DFT results

## cyclo[CH2CH2CH2CHCH]* → cyclo[CH2CH2CHCHCH]* + H* on Mo(321)
harmonic transition-state theory on optB88-vdW//rev-vdW-DF2 results
remark: the same calculation in rev-vdW-DF2 missed its lab check on barriers
200 °C forward rate constant, log10(k/s⁻¹): 9.2
300 °C forward rate constant, log10(k/s⁻¹): 9.7
400 °C forward rate constant, log10(k/s⁻¹): 10.1
common logarithm of the rate constant of the back reaction in s⁻¹ per site, at 300 °C and unit coverages: 3.7
log10 of the reactive sticking coefficient at 300 °C: 0.0

## dissociation step *CH2CNC → *CH2C + *CN on the (0001) facet of Ru
harmonic transition-state theory on r2SCAN+rVV10//rev-vdW-DF2 results
remark: the same calculation in rev-vdW-DF2 missed its lab check on barriers
200 °C forward rate constant, log10(k/s⁻¹): 8.9
300 °C forward rate constant, log10(k/s⁻¹): 9.7
400 °C forward rate constant, log10(k/s⁻¹): 10.3
common logarithm of the rate constant of the back reaction in s⁻¹ per site, at 300 °C and unit coverages: 0.8

## bond scission of adsorbed CH3CNHCH2 that gives CH3CNHCH* and H* on rhodium (111)
harmonic transition-state theory on rev-vdW-DF2 results
remark: this method missed its lab check on barriers
200 °C forward rate constant, log10(k/s⁻¹): 9.9
300 °C forward rate constant, log10(k/s⁻¹): 10.6
400 °C forward rate constant, log10(k/s⁻¹): 11.1
common logarithm of the rate constant of the back reaction in s⁻¹ per site, at 300 °C and unit coverages: 7.0

## reaction CH3OH* + F* → CH3O* + HF* on the W(110) surface
harmonic transition-state theory on rev-vdW-DF2 results
remark: this method missed its lab check on barriers; a lower minimum lies just before the saddle
log10 of the forward rate constant in site⁻¹ s⁻¹ at 200 °C and unit coverages: 8.9
log10 of the forward rate constant in site⁻¹ s⁻¹ at 300 °C and unit coverages: 9.6
log10 of the forward rate constant in site⁻¹ s⁻¹ at 400 °C and unit coverages: 10.2

## loss of one Br atom from adsorbed AlBr2I to the surface, forming AlBrI* and Br*, on Al-terminated Al3Ti(110)
harmonic transition-state theory on RPBE//rev-vdW-DF2 results
200 °C forward rate constant, log10(k/s⁻¹): 11.6
300 °C forward rate constant, log10(k/s⁻¹): 11.8
400 °C forward rate constant, log10(k/s⁻¹): 11.9
common logarithm of the rate constant of the back reaction in s⁻¹ per site, at 300 °C and unit coverages: 11.1
log10 of the reactive sticking coefficient at 300 °C: 0.0

## bond scission of adsorbed CH3N(CH2)CH3 that gives CH3N(CH)CH3* and H* on iridium (111)
harmonic transition-state theory on optB88-vdW//rev-vdW-DF2 results
remark: the same calculation in rev-vdW-DF2 missed its lab check on barriers
200 °C forward rate constant, log10(k/s⁻¹): 8.5
300 °C forward rate constant, log10(k/s⁻¹): 9.3
400 °C forward rate constant, log10(k/s⁻¹): 9.8
common logarithm of the rate constant of the back reaction in s⁻¹ per site, at 300 °C and unit coverages: 6.5

## reaction SiBr* → Br* + Si* on Si/Ti-terminated C54-TiSi2(131) (axes a < b < c)
harmonic transition-state theory on rev-vdW-DF2 results
remark: this method missed its lab check on barriers
200 °C forward rate constant, log10(k/s⁻¹): 11.3
300 °C forward rate constant, log10(k/s⁻¹): 11.5
400 °C forward rate constant, log10(k/s⁻¹): 11.7
common logarithm of the rate constant of the back reaction in s⁻¹ per site, at 300 °C and unit coverages: -0.4